With DFT-r2SCAN, we obtain for TaCo₄Cu (space group No. 216) (+4.5% (001) biaxial strain) a magnetic moment of 0.92 μB/atom. With OFR2, we obtain for HfZrW₂C₄ (space group No. 10) (remark: doubtful: it includes the strain energy of another functional's geometry) a formation energy of -0.56 eV/atom. Calculations on C₈H₈ClNO₆ (space group No. 2) with HSE06+D3 yield a theoretical smallest direct gap of 4.057 eV. With vdW-DF3-opt1, we obtain for NbWMoS₆ (space group No. 156) a theoretical band gap of 0.00 eV. With rev-vdW-DF2, we obtain for InGa₇Te₃Se₅ (space group No. 156) (-3% (0001) biaxial strain) a theoretical band gap of 0.00 eV. With DFT-HSE06, we obtain for Ag₅Al₂ (space group No. 139) (at p = 2.5 GPa) a volume of 16.4 Å³/atom. With GW (G0W0 from PBEsol), we obtain for Ti3Si2GeN8 (space group Cm) (at 10 GPa) a theoretical band gap of 1.96 eV. With HSE06+D3, we obtain for C₁₄H₁₂O₈S₄ (space group No. 2) a theoretical band gap of 1.74 eV.